Computed values

* hydroxylated wurtzite ZnO(0001), with 5.6 bridging OH per nm², surface Zn atom (bonded to 4 O; 1.3 Å below the adsorbate-free surface's top heavy atom; one of 2 alike) beside intact adsorbed acetic acid, coverage 0.92 per nm²: r²SCAN ΔSCF on r²SCAN+rVV10 geometries (remark: the slab has an unscreened polarization field; the slab's own field lowers the top's lines by roughly 0.2 eV against the substrate's; at best metastable, as a reacted form is lower; a bond of the surface opens) core-level Zn 2p3/2 binding-energy shift (relative to the substrate's own line) 0.41 eV, initial-state part of the Zn 2p3/2 shift (relative to the substrate's own line) 0.20 eV
* bare amorphous InGaZnO4, surface Zn atom (bonded to 5 O; 3.0 Å below the adsorbate-free surface's top heavy atom) beside reacted AlEt3 (split into C4H10Al (on O) and C2H5 (on Ga)), coverage 0.86 per nm²: PBEsol ΔSCF on r²SCAN+rVV10 geometries (remark: its lab check passed, but had no case like this; one small patch, and a learned potential made the glass; other products may be lower) core-level Zn 2p3/2 binding-energy shift (relative to the substrate's own line) 0.15 eV